DFT results

| Crystal | Symmetry | System | Method | Remark | Result |
|---|---|---|---|---|---|
| Cs₄AuI₂Cl | P1̄ | - | PET-MAD-S 1.6 (machine-learned potential) | without LO-TO splitting | maximum zone-center phonon frequency (no LO-TO splitting) 97 1/cm |
| Hg₂CdSTe₂ | I4̄m2 | constrained to the Hg₂ZnSTe₂ lattice | PET-MAD-S 1.6 (machine-learned potential) | - | isotropic shear modulus μ (Hill approximation) 12.31 GPa; VRH-averaged elastic modulus E 34.59 GPa; C11 85.24 GPa; C12 42.83 GPa; C13 56.02 GPa; C33 69.75 GPa |